DFT results

Q: What does r²SCAN+SOC give for Hg3CdS3Te (R3m)?
A: The mean atomic volume is 27.9 Å³/atom.

Task: estimate the PBEsol result for PdLaSi (P63/mmc).
Answer: mean atomic volume 21.8 Å³/atom

Task: estimate the WC result for ordered MgS0.5Se0.5 (R-3m) (at 10 GPa).
Answer: mean atomic volume 16.9 Å³/atom

Q: What does r2SCAN give for Al2Fe2Re3Cr (Fmmm)?
A: The mean atomic volume is 12.9 Å³/atom.